Si32P4O74 model of phosphosilicate glass with one phosphorus atom per eight silicon atoms, one Cl2 molecule, bottleneck geometry for a single cell: centre to nearest atom of the empty glass 2.17 Å, ring composition 8 Si, 1 P and 9 O, shortest guest–glass separation Cl···O 2.72 Å by r2SCAN+rVV10 (remark: the glass is a bond-switching model) → length of the hop over the barrier 1.9 Å, largest net move of an atom of the glass in the hop over the barrier 1.1 Å, barrier of that single hop from its shallower side (at coarser settings) 0.25 eV, barrier of that single hop from its deeper side (at coarser settings) 0.46 eV
amorphous carbon hydrogenated to 36 at.% H (model composition C96H54), one triplet O2 molecule, bottleneck site of one cell, centred 1.54 Å from the nearest atom of the original gas-free glass, encircled by 23 C ring atoms, nearest contact oxygen to hydrogen at 2.02 Å by r2SCAN+rVV10 (remark: the glass is a bond-switching model; the search can miss sites where the gas takes an electron or reacts; the top is approximate, as no saddle converged) → length of the hop over the barrier 7.9 Å, largest net move of an atom of the glass in the hop over the barrier 0.2 Å, barrier of that single hop from its shallower side (at coarser settings) 1.31 eV, barrier of that single hop from its deeper side (at coarser settings) 1.34 eV
amorphous SiO2, one NH3 molecule, at one cell's bottleneck, in a ring of 9 Si and 9 O atoms, centred 2.17 Å from the nearest atom of the undisturbed glass, closest contact H to O 2.05 Å by r2SCAN+rVV10 (remark: a learned potential made the glass) → length of the hop over the barrier 4.5 Å, largest net move of an atom of the glass in the hop over the barrier 0.3 Å, barrier of that single hop from its shallower side (at coarser settings) 0.26 eV, barrier of that single hop from its deeper side (at coarser settings) 0.66 eV
non-crystalline silicon oxycarbide containing 9 atom % C but no H (simulation cell Si42C10O64), one triplet O2 molecule, one cell's permeation bottleneck, inside a 12 Si/1 C/11 O ring, center 2.94 Å from the nearest original glass atom position, tightest contact 2.63 Å from O to O by r2SCAN+rVV10 (remark: the glass is a bond-switching model; the search can miss sites where the gas takes an electron or reacts; the barrier is only a lower bound for its path) → length of the hop over the barrier 1.6 Å, largest net move of an atom of the glass in the hop over the barrier 0.0 Å, barrier of that single hop from its shallower side (at coarser settings) 0.25 eV, barrier of that single hop from its deeper side (at coarser settings) 0.26 eV
B/P co-doped amorphous silica (3 B and 2 P per 14 Si, Si28B6P4O75 supercell), one N2 molecule, at one cell's bottleneck, in a ring of 5 Si, 1 B, 1 P and 7 O atoms, centred 2.26 Å from the nearest atom of the undisturbed glass, closest contact N to B 2.54 Å by r2SCAN+rVV10 (remark: the glass is a bond-switching model) → length of the hop over the barrier 7.3 Å, largest net move of an atom of the glass in the hop over the barrier 0.1 Å, barrier of that single hop from its shallower side (at coarser settings) 0.91 eV, barrier of that single hop from its deeper side (at coarser settings) 0.94 eV
porous OSG low-k dielectric (SiCOH) with Si:CH3 = 3:2 (represented by Si27C18O45H54), one N2 molecule, bottleneck geometry for a single cell: centre to nearest atom of the empty glass 2.56 Å, shortest guest–glass separation N···H 2.81 Å by r2SCAN+rVV10 (remark: the glass is a bond-switching model; a lower path may be missing; the top is approximate, as no saddle converged) → length of the hop over the barrier 6.8 Å, largest net move of an atom of the glass in the hop over the barrier 0.1 Å, barrier of that single hop from its shallower side (at coarser settings) 0.02 eV, barrier of that single hop from its deeper side (at coarser settings) 0.11 eV
amorphous SiOCN (hydrogen content 11 at.%, cell composition Si40O40N18C10H14), one N2 molecule, at one cell's bottleneck, in a ring of 11 Si, 2 C, 2 N and 7 O atoms, centred 2.24 Å from the nearest atom of the undisturbed glass, closest contact N to H 2.41 Å by r2SCAN+rVV10 (remark: the glass is a bond-switching model; for the intact gas, which may also react with the glass) → length of the hop over the barrier 7.7 Å, largest net move of an atom of the glass in the hop over the barrier 0.1 Å, barrier of that single hop from its shallower side (at coarser settings) 0.42 eV, barrier of that single hop from its deeper side (at coarser settings) 0.48 eV
amorphous ZrO2, one Ne atom, at one cell's bottleneck, in a ring of 4 Zr and 4 O atoms, centred 0.75 Å from the nearest atom of the undisturbed glass, closest contact Ne to O 2.28 Å by r2SCAN+rVV10 (remark: a learned potential made the glass; bonds of the glass change) → length of the hop over the barrier 5.0 Å, largest net move of an atom of the glass in the hop over the barrier 3.1 Å, barrier of that single hop from its shallower side (at coarser settings) 1.33 eV, barrier of that single hop from its deeper side (at coarser settings) 2.50 eV
amorphous SiO2 with one OH group to six Si (modelled as Si36O75H6), one H2O molecule, at one cell's bottleneck, in a ring of 12 Si and 12 O atoms, centred 2.13 Å from the nearest atom of the undisturbed glass, closest contact H to O 1.93 Å by r2SCAN+rVV10 (remark: the glass is a bond-switching model; a lower path may be missing) → length of the hop over the barrier 3.7 Å, largest net move of an atom of the glass in the hop over the barrier 0.9 Å, barrier of that single hop from its shallower side (at coarser settings) 0.08 eV, barrier of that single hop from its deeper side (at coarser settings) 0.64 eV
hydrogenated amorphous silicon carbide (a-SiC:H, 42 at.% H, Si40C44H60 cell), one NO molecule, bottleneck of one cell, ring atoms: 9 Si and 9 C, center to nearest atom of unperturbed glass: 1.84 Å, shortest contact: 1.84 Å for N–H by r2SCAN+rVV10 (remark: the glass is a bond-switching model; the search can miss sites where the gas takes an electron or reacts; for the intact gas, which may also react with the glass) → length of the hop over the barrier 1.6 Å, largest net move of an atom of the glass in the hop over the barrier 1.6 Å, barrier of that single hop from its shallower side (at coarser settings) 1.03 eV, barrier of that single hop from its deeper side (at coarser settings) 1.41 eV
a-SiCN:H with 21 at.% H (modeled as Si46N32C26H28), one Ar atom, at the bottleneck of one simulation cell, in a ring of 8 Si, 4 C and 4 N atoms, centered 1.57 Å from the nearest atom of the unperturbed glass, shortest contact Ar–H 2.12 Å by r2SCAN+rVV10 (remark: the glass is a bond-switching model) → length of the hop over the barrier 5.9 Å, largest net move of an atom of the glass in the hop over the barrier 0.9 Å, barrier of that single hop from its shallower side (at coarser settings) 0.25 eV, barrier of that single hop from its deeper side (at coarser settings) 2.30 eV
amorphous Si3N4, one Kr atom, at one cell's bottleneck, in a ring of 7 Si and 7 N atoms, centred 1.59 Å from the nearest atom of the undisturbed glass, closest contact Kr to N 2.48 Å by r2SCAN+rVV10 (remark: a learned potential made the glass; bonds of the glass change) → length of the hop over the barrier 4.9 Å, largest net move of an atom of the glass in the hop over the barrier 0.7 Å, barrier of that single hop from its shallower side (at coarser settings) 1.72 eV, barrier of that single hop from its deeper side (at coarser settings) 3.87 eV
non-crystalline Si4O5N2, one H2O molecule, bottleneck geometry for a single cell: centre to nearest atom of the empty glass 2.07 Å, ring composition 8 Si, 3 N and 5 O, shortest guest–glass separation H···O 1.73 Å by r2SCAN+rVV10 (remark: a learned potential made the glass; for the intact gas, which may also react with the glass; a lower path may be missing) → length of the hop over the barrier 2.6 Å, largest net move of an atom of the glass in the hop over the barrier 0.6 Å, barrier of that single hop from its shallower side (at coarser settings) 0.39 eV, barrier of that single hop from its deeper side (at coarser settings) 1.42 eV
hydrogenated amorphous silicon carbonitride (SiCN:H) with 39% H (modelled as Si36N22C28H54), one CO molecule, at one cell's bottleneck, centred 1.87 Å from the nearest atom of the undisturbed glass, closest contact C to H 2.17 Å by r2SCAN+rVV10 (remark: the glass is a bond-switching model; for the intact gas, which may also react with the glass; the gas only turns or shifts at the saddle) → length of the hop over the barrier 0.5 Å, largest net move of an atom of the glass in the hop over the barrier 1.8 Å, barrier of that single hop from its shallower side (at coarser settings) 0.52 eV, barrier of that single hop from its deeper side (at coarser settings) 0.56 eV
organosilicate glass (SiCOH) with 25% of the bridging O atoms replaced by CH2 (Si32C16O48H32 supercell), one NO molecule, at the bottleneck of a single glass model, ring made of 7 Si, 1 C and 6 O, centered 2.06 Å from the nearest atom of the undeformed glass, closest gas–glass pair O–H at 2.13 Å by r2SCAN+rVV10 (remark: the glass is a bond-switching model; the search can miss sites where the gas takes an electron or reacts) → length of the hop over the barrier 5.3 Å, largest net move of an atom of the glass in the hop over the barrier 1.6 Å
amorphous organosilicate dielectric (SiCOH) containing one -CH3 group per silicon atom (simulated as Si22C22O33H66), one HCl molecule, single-cell bottleneck, center-to-nearest-atom distance 1.46 Å in the pristine glass, closest gas–glass approach 2.29 Å between H and H by r2SCAN+rVV10 (remark: the glass is a bond-switching model; the top is approximate, as no saddle converged) → length of the hop over the barrier 3.8 Å, largest net move of an atom of the glass in the hop over the barrier 0.9 Å, barrier of that single hop from its shallower side (at coarser settings) 0.21 eV, barrier of that single hop from its deeper side (at coarser settings) 0.31 eV
a-SiN:H with 20 at.% H (Si44N62H26 model), one H2 molecule, diffusion bottleneck in a single cell, Si6N6 ring, centred 1.72 Å from the closest atom of the pristine glass, closest contact H···H at 1.76 Å by r2SCAN+rVV10 (remark: the glass is a bond-switching model) → length of the hop over the barrier 5.3 Å, largest net move of an atom of the glass in the hop over the barrier 0.1 Å, barrier of that single hop from its shallower side (at coarser settings) 1.38 eV, barrier of that single hop from its deeper side (at coarser settings) 1.52 eV
non-crystalline Ga2O3, one H2 molecule, at one supercell's bottleneck, ringed by 4 Ga and 4 O atoms and centred 1.98 Å from the nearest atom of the empty host, with a closest H–O contact of 1.89 Å by r2SCAN+rVV10 (remark: a learned potential made the glass; for the intact gas, which may also react with the glass) → length of the hop over the barrier 4.3 Å, largest net move of an atom of the glass in the hop over the barrier 0.5 Å, barrier of that single hop from its shallower side (at coarser settings) 0.65 eV, barrier of that single hop from its deeper side (at coarser settings) 0.96 eV
non-crystalline Si2N2O, one He atom, bottleneck geometry for a single cell: centre to nearest atom of the empty glass 1.97 Å, ring composition 6 Si, 5 N and 1 O, shortest guest–glass separation He···O 2.09 Å by r2SCAN+rVV10 (remark: a learned potential made the glass) → length of the hop over the barrier 6.5 Å, largest net move of an atom of the glass in the hop over the barrier 0.1 Å, barrier of that single hop from its shallower side (at coarser settings) 0.46 eV, barrier of that single hop from its deeper side (at coarser settings) 0.80 eV
organosilica glass (SiCOH) with Si:CH3 = 3:1 (model composition Si30C10O55H30), one triplet O2 molecule, bottleneck geometry for a single cell: centre to nearest atom of the empty glass 1.77 Å, shortest guest–glass separation O···H 2.37 Å by r2SCAN+rVV10 (remark: the glass is a bond-switching model; the search can miss sites where the gas takes an electron or reacts) → length of the hop over the barrier 5.2 Å, largest net move of an atom of the glass in the hop over the barrier 0.7 Å, barrier of that single hop from its shallower side (at coarser settings) 0.28 eV, barrier of that single hop from its deeper side (at coarser settings) 0.34 eV
amorphous SiBCN (hydrogen content 8 at.%, cell composition Si28B24N54C8H10), one triplet O2 molecule, at the bottleneck of one simulation cell, in a ring of 7 Si, 4 B and 11 N atoms, centered 1.86 Å from the nearest atom of the unperturbed glass, shortest contact O–H 2.14 Å by r2SCAN+rVV10 (remark: the glass is a bond-switching model; the search can miss sites where the gas takes an electron or reacts; for the intact gas, which may also react with the glass) → length of the hop over the barrier 6.3 Å, largest net move of an atom of the glass in the hop over the barrier 0.1 Å, barrier of that single hop from its shallower side (at coarser settings) 1.09 eV, barrier of that single hop from its deeper side (at coarser settings) 1.09 eV
non-crystalline GeS2, one H2 molecule, at one supercell's bottleneck, ringed by 9 Ge and 9 S atoms and centred 2.64 Å from the nearest atom of the empty host, with a closest H–S contact of 2.81 Å by r2SCAN+rVV10 (remark: a learned potential made the glass; one of the path's saddles is unconfirmed, so the barrier may be too low) → length of the hop over the barrier 3.1 Å, largest net move of an atom of the glass in the hop over the barrier 0.2 Å, barrier of that single hop from its shallower side (at coarser settings) 0.07 eV, barrier of that single hop from its deeper side (at coarser settings) 0.19 eV
non-crystalline Ta2O5, one Ar atom, bottleneck geometry for a single cell: centre to nearest atom of the empty glass 1.24 Å, shortest guest–glass separation Ar···O 2.64 Å by r2SCAN+rVV10 (remark: a learned potential made the glass; bonds of the glass change; one of the path's saddles is unconfirmed, so the barrier may be too low) → length of the hop over the barrier 0.8 Å, largest net move of an atom of the glass in the hop over the barrier 1.6 Å, barrier of that single hop from its shallower side (at coarser settings) 0.77 eV, barrier of that single hop from its deeper side (at coarser settings) 1.36 eV
fluorosilicate glass (SiOF) with 7% F (modelled as Si36F8O68), one N2 molecule, at one cell's bottleneck, in a ring of 9 Si and 9 O atoms, centred 1.68 Å from the nearest atom of the undisturbed glass, closest contact N to F 2.48 Å by r2SCAN+rVV10 (remark: the glass is a bond-switching model) → length of the hop over the barrier 4.5 Å, largest net move of an atom of the glass in the hop over the barrier 1.0 Å, barrier of that single hop from its shallower side (at coarser settings) 0.02 eV, barrier of that single hop from its deeper side (at coarser settings) 1.08 eV